Simulation summary

Task: estimate the r2SCAN result for an As vacancy near the pseudomorphic Al0.25Ga0.75As/GaAs(001) interface (depth 0.7 Å in GaAs from interface 1, 4 Ga nearest neighbours) (remark: one site in one model; the defect moves or rebonds away from this site; not converged with the cell's size; the same calculation in HSE06 missed its lab check).
Answer: transition level above valence band of GaAs (-1/-3) 0.64 eV

Task: estimate the HSE06 result for H interstitial near the interface between HfO2 and Ga-terminated GaAs(001) (2.5 Å into the GaAs from interface 2, the lower cation-terminated (001) face of GaAs against HfO2, bonded to 1 As at charge +1, bonded to 1 Ga at charge -1) (remark: one site in one model; a metastable level; its depth differs with its charge; this method missed its lab check).
Answer: transition level above valence band of GaAs (0/-1) 0.70 eV, transition level below conduction band of GaAs (0/-1) 0.55 eV, transition level above valence band of amorphous HfO2 (0/-1) 2.91 eV and transition level below conduction band of amorphous HfO2 (0/-1) 2.64 eV

Task: estimate the TASK result for H_i near the interface of In0.5Ga0.5P grown pseudomorphically on GaAs(001) (5.3 Å into In0.5Ga0.5P from interface 1, bonded to 1 P in charge state +1 and to 1 Ga in charge state -1) (remark: one site in one model; a metastable level in HSE06; its depth differs with its charge; the same calculation in HSE06 missed its lab check).
Answer: transition level above valence band of GaAs (+1/0) 1.24 eV and transition level above valence band of GaAs (0/-1) 0.33 eV